TiVInC (space group P6$_3$mc) | PET-OMat-S (machine-learned potential) | shear modulus (VRH average): 89.87 GPa | VRH Young's modulus: 219.1 GPa | C11: 253.1 GPa | C12: 68.64 GPa | C13: 71.76 GPa | C33: 239.2 GPa
Ti6PdAg (space group Pm-3) | PET-OMAD-S (machine-learned potential) | shear modulus (VRH average): 56.65 GPa | VRH Young's modulus: 147.8 GPa | C11: 208.1 GPa | C12: 84.59 GPa | C44: 53.49 GPa | Poisson's ratio ν$_H$ in the Hill approximation: 0.304
ordered Sr$_{0.5}$Ca$_{0.5}$Cl$_2$ (space group P4/mmm), (1,1) superlattice | PBEsol | shear modulus (VRH average): 13.70 GPa | VRH Young's modulus: 36.96 GPa | Poisson's ratio ν$_H$ in the Hill approximation: 0.348 | polycrystalline P-wave velocity: 4.518 km s⁻¹ | polycrystalline transverse sound velocity: 2.179 km s⁻¹ | Debye temperature Θ$_D$ from the average sound velocity: 246.7 K
Hg$_2$AsI$_2$ (space group P$\bar{1}$) | PET-OMat-S+D3(BJ) (machine-learned potential) | shear modulus (VRH average): 7.79 GPa | VRH Young's modulus: 20.11 GPa | Poisson's ratio ν$_H$ in the Hill approximation: 0.291 | polycrystalline P-wave velocity: 1.901 km s⁻¹ | polycrystalline transverse sound velocity: 1.032 km s⁻¹ | Debye temperature Θ$_D$ from the average sound velocity: 106.7 K
ZnSbO$_2$I (space group P2$_1$/m) | PBEsol | shear modulus (VRH average): 18.96 GPa | VRH Young's modulus: 49.25 GPa | Poisson's ratio ν$_H$ in the Hill approximation: 0.298 | polycrystalline P-wave velocity: 3.414 km s⁻¹ | polycrystalline transverse sound velocity: 1.830 km s⁻¹
MgZnPbSnTe$_4$ (space group P2/m) | PBEsol | shear modulus (VRH average): 22.12 GPa | VRH Young's modulus: 57.78 GPa | Poisson's ratio ν$_H$ in the Hill approximation: 0.306 | polycrystalline P-wave velocity: 3.406 km s⁻¹ | polycrystalline transverse sound velocity: 1.800 km s⁻¹ | Debye temperature Θ$_D$ from the average sound velocity: 196.9 K
Ta$_5$Mo (space group P4/mmm) | PET-MAD-S 1.6 (machine-learned potential) | shear modulus (VRH average): 58.34 GPa | VRH Young's modulus: 155.1 GPa | C11: 222.2 GPa | C12: 118.3 GPa | C13: 117.7 GPa | C33: 209.3 GPa
ordered BaI$_{1.5}$Br$_{0.5}$ (space group P$\bar{4}$m2) | PET-OMat-S+D3(BJ) (machine-learned potential) | shear modulus (VRH average): 6.82 GPa | VRH Young's modulus: 18.56 GPa | maximum phonon frequency at Γ (simulation cell): 100.3 cm⁻¹ | formation energy referenced to the Fm$\bar{3}$m phases of BaI$_2$ and BaBr$_2$: 16.46 meV/atom | Poisson's ratio ν$_H$ in the Hill approximation: 0.361 | polycrystalline P-wave velocity: 2.625 km s⁻¹